First-principles data

Calculations on Mg on Si's site next to N on O's site in alpha-quartz SiO2 (space group P3221) (charge +2, spin 1/2, about C1 symmetry, nucleus: Si with 4 O at 1.60 to 1.69 Å, 2.65 Å from the atom with the most spin) with PBEsol on HSE06 geometries yield a net spin on the atom (in its Voronoi cell) of 0.026 electrons.

With ωB97X-D3(BJ), we obtain for gaseous AlHEt2⁻ (doublet, anion of: diethylhydridoaluminium) (remark: the ion is at best metastable) a Al-H distance (center to ligand) of 1.646 Å, a Al-C distance (center to ligand) of 2.020 Å, a C-Al-C angle of 110 degrees, a smallest C-Al-H angle of 110 degrees and a largest C-Al-H angle of 111 degrees.

Calculations on an O atom (bonded to 1 In and 3 Zn at 2.01 to 2.12 Å) in amorphous In-Zn-O with In:Zn = 1:5 (defect-free, melt-quenched sample 2) with LAK on r²SCAN geometries (remark: such values missed their lab check; a learned potential made the glass; the sign means little, as η is near 1) yield a quadrupole coupling C_Q of ¹⁷O of -2.81 MHz.

Calculations on Li on Mo's site in 2H-MoS2 (space group P63/mmc) with DD-RSH-CAM (remark: a lower state may be missing) yield a lowest stable charge of -2 e.

Calculations on MoOF adsorbed on Mo(321) with rev-vdW-DF2 yield a zero-point energy change on adsorption of 0.04 eV, a net Bader charge on the adsorbate of -1.15 e, a work function change on adsorption (one adsorbate per 1.11 nm²) of 0.06 eV and a highest harmonic wavenumber of the adsorbate of 537 cm-1.

Calculations on the hcp Re(0001) / fcc Cu(111) junction (listed from the bottom up, matched at 13:16 surface cells, strained by up to 0.8%, each crystal's close-packed rows turned from the last one's by 14°) with RPBE (remark: the same calculation in r2SCAN missed its lab check; an idealized interface) yield a work of adhesion (between the lower Re and the upper Cu) of 2.57 J/m².

Calculations on gaseous ReO2H (name: hydridodioxorhenium) with PBE0-D3(BJ)//ωB97X-D3(BJ) (remark: the singlet is spin-contaminated, so the true gap may differ much; a ground state's spin is unsure) yield an electronic energy of the singlet relative to the triplet of 0.17 eV.

With HSE06 at r²SCAN's lattice, we obtain for B at a substitutional site neighboring Sn at a substitutional site (BSi–SnSi) in diamond cubic elemental silicon (charge -1, C3v symmetry, local vibrational mode: the highest of 2, 2-fold degenerate) a harmonic wavenumber (64-site cell, one k-point) of 662 cm-1.